* rhombohedral magnesium cadmium sulfide (MgCd$_4$S$_5$) (space group No. 160): DFT (PBEsol) theoretical energy band gap 1.22 eV
* (11-20) 3R-CaGe$_2$ surface, 5.9 Å thick layer: DFT (r2SCAN) vacuum work function 3.64 eV
* monoclinic Mn-Fe-Co-Ni compound Mn$_4$Fe$_8$CoNi (space group No. 5): DFT (r2SCAN) formation energy from the elements 0.09 eV/atom
* Sr2PdZnAl6 (space group R-3): OFR2 density of states within about 0.4 eV of the Fermi energy 0.283 states/eV per atom
* cubic hafnium zirconium nitride (Hf$_3$ZrN) (space group No. 221): HISS bulk modulus B 152 GPa
* orthorhombic Zr-Fe compound Zr$_3$Fe (space group No. 63): DFT (r2SCAN) density of states within about 0.4 eV of the Fermi energy 1.184 states/eV per atom
* (010) monoclinic Cs$_2$In$_2$As$_2$O surface (space group No. 12), 10.8 Å thick layer: r2SCAN+rVV10+SOC ionization potential 3.91 eV
* Ga4AlAs5 (space group Cm), (010) surface, 4.0 Å film: r2SCAN+D3(BJ) ionization potential 5.60 eV
* Sb2Se3, sheet: DFT (LDA) electron affinity 4.08 eV
* Mg-Au-In compound MgAuIn, (110) surface slab, roughly 9 Å in thickness, outermost Au sites occupied by Hg: DFT (PBEsol) density of states within about 0.2 eV of the Fermi energy 0.470 states/eV per atom
* cubic silver indium titanium selenide (Ag$_3$InTiSe$_4$) (space group No. 215): hybrid DFT (HSE06) directional harmonic mean hole mass ⟨1/m$_h$*⟩⁻¹ 0.635 m0
* (010) monoclinic Au-Ag compound Au$_7$Ag$_5$ surface (space group No. 12), 13.0 Å thick layer: hybrid DFT (HSE06) theoretical energy band gap 0.00 eV